DFT results

| Crystal | Symmetry | System | Method | Electron-phonon coupling λ |
|---|---|---|---|---|
| ScAg$_{5}$ | P$\bar{6}$2m | - | linear response in r²SCAN | 0.36 |
| Sc2AsSe | R-3m | - | linear response in r²SCAN | 0.28 |
| distrontium nitride | R$\bar{3}$m | - | linear response in r²SCAN | 0.08 |
| TbCu4Hg | F-43m | - | linear response in r²SCAN | 0.33 |
| La$_{3}$RhSe$_{2}$ | C2/m | spin-orbit: if heavy | linear response in r²SCAN | 0.44 |
| rocksalt vanadium(IV) carbide | - | - | linear response in PBEsol | 0.83 |